| Compound | Space group | System | Theory | Remark | Result |
|---|---|---|---|---|---|
| AuSnSb | P-43m | - | MS0 | doubtful | density of states within about 0.4 eV of the Fermi level 0.319 states/eV per atom |
| LuAgCuAl | F-43m | - | MS1 | - | volume 17 Å³/atom |
| Cd2Hg4Se3S3 | P1 | +2% (010) biaxial strain | PBEsol | - | energy relative to the unstrained cell 5.001 meV/atom; mean in-plane stress, positive in tension 1.576 GPa |
| CsNa2SbSe4 | I-42m | +1.6% uniaxial strain along [100], other dimensions held | HSE06 | - | theoretical band gap 2.7 eV |